{"compound": "amorphous SiO2 with 4.1 F per nm²", "system": "etch step (*O)2SiF2 + HF(g) + NH3(g) → (*O)SiF3 + *OH + NH3(g) (HF breaking the Si-O back bond, with NH3 as the proton's relay; once the site has reacted with 1 HF), at the Si that starts bonded to F at 1.56, F at 1.57, O at 1.60 and O at 1.60 Å, whose 1.60 Å bond breaks, 1.45 nm² cell", "method": "HSE06-D3(BJ)//r2SCAN+rVV10 with a ωB97M-V cluster correction", "remark": "r2SCAN+rVV10 missed its lab check on barriers; one patch of a glass that a learned potential made; one site of one small amorphous model; the surface is metastable, as it has a lower form", "energy barrier measured from an intermediate state [eV]": 0.37, "barrier height relative to the separated reactants [eV]": -0.93, "reverse energy barrier ΔE‡ relative to an intermediate [eV]": 0.50, "overall barrier height (greatest energy of any state above any preceding one, desorption steps included) [eV]": 0.80}